First-principles data

Crystal & Symmetry & Case & Theory & Remark & Result \\
\hline
reaction C2H5F(g) + e⁻ → CH3CHF⁺(g) + H(g) + 2e⁻ & - & parent molecule: fluoroethane & CCSD(T)//ωB97X-D3(BJ) & - & 0 K thermochemical threshold energy 12.10 eV \\
Ca1 Pt1 Sn1 & Pnma & r2SCAN structure, axes b < a < c & PBEsol + Boltzmann transport with a constant mean free path & the same calculation in r2SCAN missed its lab check; the mean Hall coefficient's sign depends on the scattering that is assumed & ordinary low-field Hall coefficient RH for B ∥ a at 295 K (negative for electrons) 1.96 ×10⁻¹⁰ m³/C; 295 K ordinary Hall coeff. (low field, B along b, − for electrons, + for holes) -2.53 ×10⁻¹⁰ m³/C; ordinary Hall resistivity per unit field ρH/B at 295 K for weak B along c (negative for electron-like conduction) -3.81 ×10⁻¹⁰ m³/C; direction-averaged initial slope dρ_H/dB of the ordinary Hall resistivity at 295 K (negative if electron-like) -1.46 ×10⁻¹⁰ m³/C \\
reduced-density amorphous InGaZnO4 (ρ = 4.75 g cm⁻³) & - & O atom (neighbours Ga at 1.85 Å (which has 4 O), In at 2.11 Å (5 O), In at 2.12 Å (6 O)), defect-free, quenched sample 8 & DFT (r2SCAN) & not checked against measurements; a learned potential made the glass & O 1s BE shift (initial state only) vs. mean O BE of the defect-free film -0.17 eV \\
the gas-phase reaction NbCl5 → NbCl4 + Cl & - & - & ωB97M-V//PBE0-D3(BJ) & not checked against measurements & BDE at 298 K 267.1 kJ/mol; Gibbs free energy of reaction at 298 K and 1 bar 222 kJ/mol; Gibbs free energy of reaction at 500 K and 1 bar 193 kJ/mol; Gibbs free energy of reaction at 700 K and 1 bar 163 kJ/mol \\
TS2 structure for aqueous-phase Si–N scission of Si(OH)3-NHBH2 (a molecular model of SiBN) by the HF2⁻ anion & - & 3 further explicit waters, etchant at 1 mol/L, associative path; at this point: H transfer & B3LYP-D4/C-PCM & - & distance between the central Si and the leaving N 1.910 Å; magnitude of the imaginary vibrational frequency 570 cm^-1 \\
gaseous tris(ethylcyclopentadienyl)yttrium (Y(EtCp)3) & - & C atom (bonded to 2 H and 2 C; one of 3 alike), isolated molecule & r²SCAN on r²SCAN+rVV10 geometries & - & net Bader charge of the carbon atom in the ground state 0.03 e; final-state Bader charge of C, including the core-hole charge -1.09 e \\
clean Si(001)-2×1 & - & band of the As-H stretch of AsH2 bonded to Si (the higher in wavenumber of 2 such; one mode per cell) at the reacting site after the step AsH3(g) → AsH2* + H* (at the two atoms of one dimer (bare Si and bare Ge)), 2.4 nm² cell & r²SCAN+rVV10 & the product may have lower forms & harmonic frequency ω 2148 cm^-1; anharmonic wavenumber ν̃_anh (Morse approximation) 2068 cm^-1; harmonic vibrational frequency upon H-to-D isotopic substitution 1529 cm^-1 \\
Cl at the Σ9 (221)[1-10] symmetric tilt grain boundary in fcc Rh & - & substituting for Rh, 4.62 solute atoms per nm² & PBEsol + Landauer transport & the same calculation in r2SCAN missed its lab check on pure metals' clean boundaries; the solute changed the boundary's structure; may not be converged & solute-induced increase in specific grain boundary resistance 0.12 fΩ m²; RA product 0.527 fΩ m²; R̄ 54.2 %; Landauer–Büttiker conductance per unit area 1.028 ×10¹⁵ S/m² \\
C & Fd-3m & Fe on C's site, neutral, 1e20 defects/cm³ & HSE06 (partly with r²SCAN force constants) + T-matrix and Boltzmann transport & the same calculation in r2SCAN missed its lab check; from a small supercell, whose images affect the defect strongly & lattice thermal conductivity κL at 200 K 1190 W/(m·K); lattice thermal conductivity κL at 400 K 581 W/(m·K); lattice thermal conductivity κL at 600 K 491 W/(m·K) \\
OC(O)CC(O)CFO* dissociation to OC(O)CC(O)CO* + F* at the (111) surface of copper & - & - & harmonic transition-state theory on r²SCAN+rVV10//rev-vdW-DF2 & the same calculation in rev-vdW-DF2 missed its lab check on barriers; a lower path, on which other bonds change too, may exist & log10 k_fwd (s⁻¹) at 200 °C 1.0; log10 k_fwd (s⁻¹) at 300 °C 3.2; log10 k_fwd (s⁻¹) at 400 °C 4.8; log10 of the reverse rate constant in s⁻¹ at 300 °C, per site at unit coverages 4.9 \\
fcc Ir(111) / Si-terminated fluorite CoSi2(111) junction & - & listed from the bottom up, matched at 13:7 surface cells, strained by up to 0.7%, each crystal's close-packed rows turned from the last one's by 5° & PBEsol with spin–orbit coupling + Landauer transport & the same calculation in r2SCAN missed its lab check on sharp joins of pure metals; an idealized interface & RA product 1.39 fΩ m²; electron reflection coefficient R (mean), bottom Ir side incidence 75.4 %; ⟨R⟩ from the top CoSi2 side 47.0 %; Landauer–Büttiker conductance per unit area 0.4393 ×10¹⁵ S/m² \\
Nb1 Si2 & P6222 & oxygen atoms inserted at random interstitial positions, 12.2 per 100 lattice sites, atoms at rest, averaged over directions & r²SCAN + Kubo-Greenwood on PBEsol geometries & not checked against measurements & residual electrical resistivity 296 μΩ·cm; residual resistivity per unit defect concentration 24 μΩ cm per % of sites \\